crystal, symmetry, system, functional, E_vac − E_CBM [eV]
indium pyrosilicate (110) surface, "C2/m, no. 12", 5.1 Å film, DFT-LDA, 5.37